| compound | symmetry | functional | ionisation energy of a free-standing layer [eV] | vacuum-level shift from one side of a freestanding layer to the other [eV] | calculated Eg(monolayer) − Eg(bulk) [eV] | total magnetic moment per area of an isolated single layer [μB per nm²] | E_exfol [meV/Å²] |
|---|---|---|---|---|---|---|---|
| ClZr | R-3m, No. 166 | optB86b-vdW | 4.00 | 0.00 | 0.00 | 0 | 20.2 |